Simulation summary

In experiments on Pt (Fm-3m), the plasma energy is 6.6 eV (300 K, infrared Drude fit). Calculations on fcc platinum with MS2 yield a density of states within about 0.4 eV of the Fermi level of 1.452 states/eV per atom, a Drude plasma energy (mean over directions) of 9.026 eV and a resistivity times mean free path, ρλ (mean over directions) of 3.482 10⁻¹⁶ Ω m².

With DFT (r2SCAN), we obtain for ZrWN2 (P-6m2) a density of states within about 0.4 eV of the Fermi level of 0.376 states/eV per atom.